First-principles data

| Crystal | Space group | Functional | Remark | Result |
|---|---|---|---|---|
| monoclinic AlNdBa2O5 | No. 4 | HSE06 | 4f levels left out | calculated minimum direct band gap 5.33 eV |
| monoclinic Al11RhMg | No. 12 | r²SCAN | - | n(Rh 4d) per atom summed over filled states 8.5; occupied Rh 4d band center relative to the Fermi level -3.62 eV; n(Al 3p) per atom summed over filled states 2.2; occupied Al 3p band center relative to the Fermi level -4.43 eV |